## WCrSi4 in Cmmm, +1.6% biaxial strain in the (001) plane
r2SCAN meta-GGA results
density of states within about 0.2 eV of the Fermi energy: 0.078 states/eV per atom

## CoNi₃SiGe₃ in Pm
WC results
density of states within about 0.2 eV of the Fermi energy: 0.301 states/eV per atom

## NbZrO₄ in P4̄m2, (110) plane strained biaxially by -1.5%, remaining dimensions unchanged
DFT (PBE) results
density of states within about 0.2 eV of the Fermi energy: 0.647 states/eV per atom
strain-induced change in total energy: 6.657 meV/atom
average in-plane normal stress (+ tensile, − compressive): -6.462 GPa

## AuCu3-type ScIn₃
WC results
density of states within about 0.2 eV of the Fermi energy: 0.514 states/eV per atom

## PtCuAl in Imm2
DFT (PBE) results
density of states within about 0.2 eV of the Fermi energy: 0.296 states/eV per atom
mean Fermi velocity ⟨v_F⟩: 9.125 10⁵ m/s

## Ni₄GeSi in P6̄m2
r2SCAN meta-GGA results
density of states within about 0.2 eV of the Fermi energy: 0.553 states/eV per atom

## Mo₂CoNi₂ in I4mm, fixed Fe₂CoNi₂ cell
DFT-LDA results
density of states within about 0.2 eV of the Fermi energy: 0.950 states/eV per atom
spin polarization near the Fermi level: -47.50 %
maximum atom-resolved spin moment: 1.012 μ_B

## Heusler LiIrGa₂, (001) plane strained biaxially by +3%, remaining dimensions unchanged
BLYP results
density of states within about 0.2 eV of the Fermi energy: 0.451 states/eV per atom
mean Fermi velocity ⟨v_F⟩: 6.740 10⁵ m/s
strain-induced change in total energy: 15.38 meV/atom
average in-plane normal stress (+ tensile, − compressive): 5.206 GPa

## Ti₃Mn₃InP in Amm2
r2SCAN meta-GGA results
remark: doubtful
density of states within about 0.2 eV of the Fermi energy: 0.704 states/eV per atom
spin polarization near the Fermi level: -26.07 %
maximum atom-resolved spin moment: 2.634 μ_B

## AlCo in R-3m
r2SCAN meta-GGA results
density of states within about 0.2 eV of the Fermi energy: 0.779 states/eV per atom
mean Fermi velocity ⟨v_F⟩: 3.296 10⁵ m/s
spin polarization near the Fermi level: -63.49 %
maximum atom-resolved spin moment: 1.128 μ_B

## AuCu₃Sn₄ in C2/m
DFT-LDA results
density of states within about 0.2 eV of the Fermi energy: 0.334 states/eV per atom

## HfMoCN in P3m1, +3% biaxial strain in the (0001) plane
WC results
density of states within about 0.2 eV of the Fermi energy: 0.495 states/eV per atom
mean Fermi velocity ⟨v_F⟩: 3.798 10⁵ m/s
strain-induced change in total energy: 36.28 meV/atom
average in-plane normal stress (+ tensile, − compressive): 16.04 GPa

## Mo2N in I41/amd, +3% biaxial strain in the (001) plane
DFT (PBEsol) results
density of states within about 0.2 eV of the Fermi energy: 0.658 states/eV per atom
strain-induced change in total energy: 31.33 meV/atom
average in-plane normal stress (+ tensile, − compressive): 14.04 GPa

## Ag₅CuIn₂ in Pmm2, sheared by +3.6% between the [100] and [001] axes
DFT-LDA results
density of states within about 0.2 eV of the Fermi energy: 0.333 states/eV per atom

## VNCl in Cmmm, at 2 GPa
r2SCAN+D3(BJ)-ATM results
density of states within about 0.2 eV of the Fermi energy: 0.193 states/eV per atom
spin polarization near the Fermi level: 43.90 %
maximum atom-resolved spin moment: 0.980 μ_B

## NbCo₂Al in P4/mmm
DFT-LDA results
density of states within about 0.2 eV of the Fermi energy: 0.738 states/eV per atom
mean Fermi velocity ⟨v_F⟩: 3.835 10⁵ m/s